Calculated properties

Within r2SCAN+rVV10, HfVTe4 in P2/m is found to have a magnitude of C_Q(V) of 4.34 MHz and a highest nuclear quadrupole resonance frequency of vanadium of 0.832 MHz.

LaMg9Zn2 in I41/amd was studied in DFT (r2SCAN), where its magnitude of C_Q(Zn) equals 5.77 MHz and its highest nuclear quadrupole resonance frequency of zinc equals 1.53 MHz.